Simulation summary

Q: What does r2SCAN+D4 give for Bi2Ca4AsPO12 (Cm)?
A: The electron effective mass is 0.89 m_0.

Task: estimate the DFT (PBEsol) result for Cr3KCs2Te6 (C2/m) (remark: doubtful).
Answer: electron effective mass 0.28 m_0

Task: estimate the DFT (PBEsol) result for Li9Sb2As (Immm).
Answer: electron effective mass 0.38 m_0

Q: What does DFT (r2SCAN) give for Li3PSO3 (Cm)?
A: The electron effective mass is 0.65 m_0.

Task: estimate the DFT (PBEsol) result for Al2SnTe (I-42d) (remark: doubtful).
Answer: electron effective mass 0.17 m_0

Task: estimate the DFT (r2SCAN) result for LiCsSeO4 (F-43m).
Answer: electron effective mass 0.63 m_0

Task: estimate the DFT (PBEsol) result for ordered AlP0.4Sb0.6 (R3m).
Answer: electron effective mass 0.15 m_0

Task: estimate the r2SCAN+D3(BJ)-ATM result for AgSbS (Pnma) (remark: doubtful).
Answer: electron effective mass 0.38 m_0

Q: What does vdW-DF2 give for VSrSbO6 (Cm) (remark: doubtful)?
A: The electron effective mass is 3.57 m_0.

Q: What does hybrid DFT (HSE06) give for RbCsBr2F12 (R-3m) (remark: doubtful)?
A: The electron effective mass is 2.99 m_0.

Q: What does DFT (PBEsol) give for Ta2AlScO8 (P1) (remark: doubtful)?
A: The electron effective mass is 2.57 m_0.

Q: What does DFT-LDA give for a nanosheet of In8Te2Se3S3 (Cm) (2 layers)?
A: The electron effective mass is 0.17 m_0.

Task: estimate the rev-vdW-DF2 result for SbAsSe4 (Cm).
Answer: electron effective mass 0.26 m_0

Q: What does TASK give for ZnAcAsO (P4/nmm)?
A: The electron effective mass is 0.23 m_0.

Task: estimate the rev-vdW-DF2 result for CdInTlGeSe4 (I222) (remark: doubtful: the gap is so narrow that the bands may be inverted).
Answer: electron effective mass 0.56 m_0

Task: estimate the DFT (PBEsol) result for Ba4CaF10 (I4/m).
Answer: electron effective mass 0.51 m_0

Task: estimate the DFT-LDA result for a sheet of LiScI4 (C2/m) (2 layers) (remark: doubtful).
Answer: electron effective mass 0.67 m_0

Q: What does PBEsol+D3 give for Sn2PbCs2Te4 (C2/m)?
A: The electron effective mass is 0.25 m_0.

Q: What does DFT (r2SCAN) give for SnCd2Cu4SiS2Se6 (Cm)?
A: The electron effective mass is 0.08 m_0.

Task: estimate the MVS result for In2Cd2AgNaS6 (Pm).
Answer: electron effective mass 0.23 m_0

Task: estimate the DFT (PBEsol) result for Zn2SrK2S4 (C2/m).
Answer: electron effective mass 0.28 m_0

Q: What does r2SCAN+rVV10 give for GaCrSe3 (Cmc21)?
A: The electron effective mass is 0.74 m_0.

Q: What does LDA (VWN) give for a sheet of ZrSe2 (P63mc) (4 layers) (remark: doubtful: the gap is so narrow that the bands may be inverted)?
A: The electron effective mass is 0.36 m_0.

Task: estimate the DFT (PBEsol) result for SnBaO2 (Pmmn) (remark: doubtful).
Answer: electron effective mass 0.95 m_0

Task: estimate the DFT (PBEsol) result for ordered AlAs0.6Sb0.4 (Cm) (remark: doubtful).
Answer: electron effective mass 0.34 m_0

Q: What does PBEsol+D3(BJ) give for AuPO4 (C2/c)?
A: The electron effective mass is 7.82 m_0.

Q: What does DFT (PBEsol) give for RuFrF6 (R-3m) (remark: doubtful)?
A: The electron effective mass is 5.03 m_0.

Q: What does DFT (r2SCAN) give for Ti2La4N4Te3S (Amm2) (remark: doubtful)?
A: The electron effective mass is 0.33 m_0.

Q: What does hybrid DFT (HSE06) give for SnMg3Se4 (I-42m) (remark: doubtful)?
A: The electron effective mass is 0.57 m_0.

Task: estimate the DFT (PBEsol) result for CoMg3Ca4S8 (Fmm2) (remark: doubtful).
Answer: electron effective mass 1.28 m_0

Q: What does TASK give for Ga2ZnS2TeSe (P1)?
A: The electron effective mass is 0.31 m_0.

Q: What does BEEF-vdW give for BiTlLiCs (R3m)?
A: The electron effective mass is 0.27 m_0.